Calculated properties

We ran r2SCAN on MnPt₅ in Cmmm, #65 and found that its lowest q = 0 optical phonon frequency ν_opt (minus sign if imaginary) is 93.53 cm-1.
We ran PBEsol on NbW4Mo in C2/m (-3% uniaxial strain along [010]) and found that its lowest q = 0 optical phonon frequency ν_opt (minus sign if imaginary) is 141.3 cm-1.
We ran HSE03 on TaPd₂Ni in P4/mmm, #123 (under biaxial strain of -3.6% in the (001) plane) and found that its lowest q = 0 optical phonon frequency ν_opt (minus sign if imaginary) is 95.06 cm-1.
We ran r2SCAN on PtPdAgSb in F4̄3m, #216 and found that its lowest q = 0 optical phonon frequency ν_opt (minus sign if imaginary) is 94.24 cm-1.
When In2YSi2 in I4/mmm is calculated with PBEsol, the lowest q = 0 optical phonon frequency ν_opt (minus sign if imaginary) is -28.98 cm-1.
We ran r2SCAN+D3(BJ) on silver cyanide in P6mm, #183 (remark: doubtful: it relaxed to a cell whose proportions differ from the given one's by over 8%) and found that its lowest q = 0 optical phonon frequency ν_opt (minus sign if imaginary) is 153.7 cm-1.
When CaLaAgSeTe2 in Cmcm (on the lattice of SrLaAgSeTe2) is calculated with HSE06, the lowest q = 0 optical phonon frequency ν_opt (minus sign if imaginary) is 36.31 cm-1.
When SrTi₂C₂ in I4/mmm, #139 is calculated with HISS, the lowest q = 0 optical phonon frequency ν_opt (minus sign if imaginary) is 28.81 cm-1.